Computed values

- Ag1 Bi1 Cl6 Rb2 (Fm-3m), fixed Cs2AgBiCl6 cell: PBEsol theoretical band gap 1.60 eV
- Ag1 Cu1 Sn1 (F-43m), fixed AgCuAl cell: r2SCAN theoretical band gap 0.00 eV